First-principles data

According to DD-r2SCANH, tetragonal InTlK₂Cl₈ [I4̄] (at 3 GPa) has a theoretical band gap of 5.67 eV.